Crystal & Symmetry & Case & Theory & Average B–C bond length over 4 bonds to the defect B [Å] & Total spin magnetic moment [Bohr magnetons] \\
\hline
4H-SiC & P63mc & Al on Si's site next to B on C's site, 4H polytype, charge +4, C3v symmetry & r2SCAN & 1.765 & 0 \\